Calculated properties

monoclinic Nb$_2$CN (100) (space group C2/m), 13.4 Å thin film | r²SCAN+rVV10 | WF 3.50 eV
orthorhombic HfTiSi$_2$ (100) (space group Pmn2$_1$), 5.6 Å thin film | DFT-PBE | WF 3.94 eV
AuSn$_4$, (001)-oriented film, roughly 10 angstroms thick | DFT-PBEsol | WF 4.39 eV
orthorhombic NbPt$_2$ (010) (space group Immm), 7.9 Å thin film | DFT-PBE | WF 4.37 eV
HfZrZn, (110)-oriented film, roughly 9 angstroms thick | DFT (LDA) | WF 4.34 eV
rhombohedral ZrTiC$_2$ (11$\bar{2}$0) (space group R$\bar{3}$m), 8.0 Å thin film | DFT-r2SCAN | WF 3.71 eV
hexagonal TaP (11$\bar{2}$0) (space group P$\bar{6}$m2), 6.6 Å thin film | WC | WF 4.31 eV
orthorhombic W$_2$MoSi$_6$ (001) (space group C222), 19.8 Å thin film | DFT-r2SCAN | WF 4.12 eV
tetragonal TaMoN (100) (space group P4/nmm), 4.6 Å thin film | DFT-PBE | WF 4.10 eV
trigonal ZrTiVN$_3$ (11$\bar{2}$0) (space group P3m1), 6.1 Å thin film | DFT-PBEsol | WF 3.18 eV
orthorhombic WCoSi (100) (space group Pnma), 9.0 Å thin film | PW91 | WF 4.85 eV
rhombohedral WSiC$_2$ (11$\bar{2}$0) (space group R3m), 9.3 Å thin film | WC | WF 4.58 eV
hexagonal Mn$_3$Sn (0001) (space group P6$_3$/mmc), 6.4 Å thin film | DFT-PBEsol | WF 4.54 eV
Pt2Si3 (space group P63/mmc), (0001) surface, 6.0 Å film | PW91 | WF 4.23 eV
tetragonal BaIr$_2$P$_2$ (101) (space group I4/mmm), 3.8 Å thin film | DFT-PBE | WF 4.46 eV
TaMo$_3$S$_8$, nanosheet | revPBE | WF 5.80 eV